SrCoF₆ [R3̄, rhombohedral] by r²SCAN+U => average QTAIM charge of Sr 1.78 e, average QTAIM charge of Co 2.01 e, average QTAIM charge of F -0.63 e